## SnTiNbTaS8 (P-1, no. 2)
r2SCAN+D3(BJ) results
mean distance from Ta to its 6 nearest neighbours: 2.463 Å

## TaNbN2 (Amm2)
r2SCAN meta-GGA results
mean distance from Ta to its 6 nearest neighbours: 2.199 Å

## Nb2MoTaTi2C6 (C2, no. 5)
r2SCAN meta-GGA results
mean distance from Ta to its 6 nearest neighbours: 2.203 Å
mean distance from Mo to its 6 nearest neighbours: 2.215 Å

## Mg4TaNbN6 (C2)
r2SCAN meta-GGA results
mean distance from Ta to its 6 nearest neighbours: 2.104 Å
mean distance from Nb to its 6 nearest neighbours: 2.112 Å

## VTaHf2S4Se4 (C2/m, no. 12)
r2SCAN+D3(BJ) results
mean distance from Ta to its 6 nearest neighbours: 2.500 Å
mean distance from V to its 6 nearest neighbours: 2.505 Å

## Ta4AsP3 (Cm, no. 8)
r2SCAN meta-GGA results
mean distance from Ta to its 6 nearest neighbours: 2.553 Å

## ScTaO4 (scandium tantalate) (P21/c, no. 14)
HSE06 hybrid DFT results
mean distance from Ta to its 6 nearest neighbours: 1.985 Å

## Nb2TaS6 (Cm, no. 8)
r2SCAN+D3(BJ) results
mean distance from Ta to its 6 nearest neighbours: 2.462 Å
mean distance from Nb to its 6 nearest neighbours: 2.474 Å

## NbTaAl2O8 (Immm, no. 71)
r2SCAN meta-GGA results
mean distance from Ta to its 6 nearest neighbours: 1.978 Å

## SnTa2O6 (C2/c)
r2SCAN meta-GGA results
mean distance from Ta to its 6 nearest neighbours: 2.004 Å

## LiTa3O8 (C2/c)
r2SCAN meta-GGA results
mean distance from Ta to its 6 nearest neighbours: 2.001 Å